r2SCAN meta-GGA predicts that TaNb2Au in Ama2, #40 has a ρ of 13.20 g/cm3, an energy relative to the most stable decomposition products of 29 meV atom⁻¹, a cohesive energy per atom of 6.17 eV/atom and a D(EF) of 1.42 per eV per atom.
r2SCAN+rVV10 gives Sc6IrO12 in R-3 a ρ of 5.10 g/cm3, an energy relative to the most stable decomposition products of 0 meV atom⁻¹ and a cohesive energy per atom of 6.78 eV/atom.